Calculated properties

formula	symmetry	functional	bulk modulus K [GPa]
palladium chromium ruthenium phosphide (PdCr2RuP4)	P-3m1, trigonal	MACE-MPA-0 (machine-learned potential)	172
intermetallic Fe7Pt	Im-3m, cubic	MACE-MPA-0 (machine-learned potential)	208